GaAl3As2Sb2 (P3m1) by SevenNet-0 (machine-learned potential) → C44 20.05 GPa
La2AlGaO6 (R-3), at 20 GPa by PBE (remark: doubtful) → directionally averaged hole effective mass (harmonic mean) 1.186 m₀